crystal	space group	case	functional	remark	result
orthorhombic FeCo7 intermetallic	Pmm2, no. 25	-	LDA	doubtful: it includes the strain energy of another functional's geometry	E_f 0.1 eV per atom
monoclinic InGa3Se4 (indium gallium selenide)	Cm, no. 8	-	rev-vdW-DF2	-	directional harmonic mean hole mass ⟨1/m_h*⟩⁻¹ 0.142 mₑ
orthorhombic GaInPSb	Pmm2, no. 25	(001)-plane biaxial strain: +1%	PBE	-	maximum first-shell bond length around gallium 2.667 Å; strain along the (001) plane normal -0.922 %
trigonal Ga6P5As	P3m1, no. 156	-	PBE	-	E_f -0.4 eV per atom